{"formula": "Zn7HfTaO4N5", "sg": "Cc, #9", "case": "(010)-oriented surface", "xc": "the study of adsorption in HSE06 (starting from r²SCAN's structures)", "hybrid-DFT (HSE06) adsorption energy for *C [eV]": 4.18}